DFT results

Sm6Ge3Se14 (space group P3); r²SCAN+rVV10; volume 24.9 Å^3/atom
K3Pt4Cd4 (space group I-43m); r²SCAN; volume 25.9 Å^3/atom
Sr2Bi2S5 (space group P-3m1); vdW-DF-cx; volume 26.2 Å^3/atom
Ca2LaRuO6 (space group Pc); r²SCAN; volume 13.2 Å^3/atom